formula & symmetry & case & method & remark & result \\
\hline
cubic ZnO2 & - & reaction: release_O2 & the RPA on a reaction (on r2SCAN's orbitals, with some energies from r2SCAN) & from its rivals & energy to give off O2 by the RPA 0.19 eV per molecule \\
In2(O2)F4 & C2/m, No. 12 & - & DFT-HSE06 & - & calculated band gap 3.66 eV \\